Simulation summary

## gas-phase dissociative ionization e⁻ + c-C4H8 → C4H7 (SMILES [CH]1CCC1) + H⁺ + 2 e⁻, parent molecule: cyclobutane
PBE0-D3(BJ)//ωB97X-D3(BJ) results
thermodynamic threshold energy at 0 K: 17.66 eV

## amorphous HfO₂ surface with an F coverage of 6.7 nm⁻², reaction HfH2* + F* + H2(g) → HfH3* + HF(g) at a top Hf atom (originally bonded to 5 F and 1 O), 1.19 nm^2 surface supercell
r2SCAN+rVV10 results
remark: not checked against measurements; one patch of a glass that a learned potential made; the surface is metastable, as it has a lower form
energy of reaction for ligand uptake: 2.14 eV

## AlN (P6₃mc), ordered alloy formed by replacing 1 out of every 6 Al atoms with Y, hexagonal wurtzite, P31m-symmetric Al₅YN₆ cell with no net charge, stretched along [0001], free of lateral and shear stress
r2SCAN results
remark: not checked against measurements; earlier instabilities weren't tested
theoretical tensile strength, taken at the first true-stress peak: 32.9 GPa
critical engineering strain ε_c at peak tensile stress: 14.3 %
relative change in theoretical tensile strength σ_th vs. the pure host: -23.0 %

## CH₃* dissociation to CH₂* + H* at the (111) surface of copper
r2SCAN+rVV10//rev-vdW-DF2 results
remark: not checked against measurements
energy change of the surface reaction, each species adsorbed on its own: 0.71 eV

## YAl₃N₄ (Cm), Mo substitutional on Y, alloy with an ordered atomic arrangement
r2SCAN with HSE06 band edges results
highest stable charge state: 3 e
lowest stable charge state q: 0.00 e

## one Pd atom on a defect-free, freestanding hexagonal SiO₂ bilayer, adatom binding site, substrate supercell of 84 atoms
r2SCAN+rVV10 results
E_HOMO − E_vac (atom side): -5.33 eV
lowest unoccupied eigenvalue aligned to the electrostatic vacuum potential on the atom's side: -3.50 eV

## elementary step SiF₃I* → SiF₃* + I* on the Si-terminated (011) surface of PtSi (axes b < a < c)
RPBE//rev-vdW-DF2 results
remark: the reactant is unbound in this method, so this means little
reaction barrier measured from the adsorbed reactant: 0.50 eV

## single nitrogen atom on the (111) face of iridium
PBEsol results
remark: not checked against measurements
adatom adsorption energy, E_ads = E(slab+atom) − E(slab) − E(atom): -5.782 eV